According to r2SCAN meta-GGA, the F-decorated hcp Ru (10 -6 -4 1)/(8 -6 -2 -9) 70° asymmetric GB (lowest arrangement found, 3.97 solute atoms per nm²) (remark: the solute changed the boundary's structure; a lower structure may exist) has a minimum F-Ru distance of 2.02 Å, a mean net atomic charge of the F solutes from Bader analysis of -0.67 e and an average Voronoi volume per F solute atom of 13.6 Å3.